Computed values

With r2SCAN on HSE06 geometries, we obtain for Ni substituting for Ti (NiTi) in anatase (titanium dioxide) (charge +1, spin 1/2, about Cs symmetry, nucleus: Ti with 6 O at 1.81 to 2.17 Å, 2.17 Å from the atom with the most spin) (remark: not checked against measurements; a lower, rearranged state exists) an e²qQ/h of ⁴⁷Ti of 30.8 MHz.